amorphous In-Ga-Zn-O (In:Ga:Zn = 3:2:1), O atom (neighbours Ga at 2.03 Å (which has 4 O), Zn at 2.03 Å (4 O), In at 2.13 Å (4 O), In at 2.20 Å (6 O); 2.61 Å from the defect) at an O vacancy with one H 3.1 Å away (charge 0; as H on metal; the missing O was bonded to 2 In and 2 Ga; the metals nearest to the vacant site are Zn at 2.2 Å, In at 2.2 Å, In at 2.3 Å, In at 2.5 Å and Ga at 3.6 Å)
functional: LAK on r2SCAN geometries
remark: not checked against measurements; a learned potential made the glass; it may ionize in a larger cell; this form is never the stable one in HSE06
isotropic ¹⁷O hyperfine constant a_iso: -53.5 MHz
¹⁷O hyperfine tensor eigenvalue closest to zero: -44.8 MHz
intermediate-magnitude principal value of the ¹⁷O hyperfine tensor: -45.0 MHz
¹⁷O HFC tensor principal value of greatest magnitude: -70.7 MHz